DFT results

| Compound | Space group | Functional | Result |
|---|---|---|---|
| Nb₂VSi₆ | C222 | r²SCAN | V_zz at the Nb nucleus -2.98 ×10²¹ V/m²; asymmetry parameter η of the Nb EFG tensor 0.44; magnitude of C_Q(Nb) 23.0 MHz; max. NQR freq. (Nb) 3.78 MHz; V_zz at the V nucleus 2.41 ×10²¹ V/m²; asymmetry parameter η of the V EFG tensor 0.60 |
| MnV2S4 | C2/m | r²SCAN | V_zz at the Mn nucleus -1.82 ×10²¹ V/m²; asymmetry parameter η of the Mn EFG tensor 0.19; magnitude of C_Q(Mn) 14.5 MHz; max. NQR freq. (Mn) 4.33 MHz; V_zz at the V nucleus 2.80 ×10²¹ V/m²; asymmetry parameter η of the V EFG tensor 0.48 |
| Sr₄AuO₆ | R3̄c | r²SCAN | V_zz at the O nucleus 13.2 ×10²¹ V/m²; asymmetry parameter η of the O EFG tensor 0.14; magnitude of C_Q(O) 8.15 MHz; max. NQR freq. (O) 2.44 MHz |
| KCeI₄ | C2/m | r2SCAN+rVV10 | V_zz at the K nucleus -0.90 ×10²¹ V/m²; asymmetry parameter η of the K EFG tensor 1; magnitude of C_Q(K) 1.32 MHz; max. NQR freq. (K) 0.759 MHz |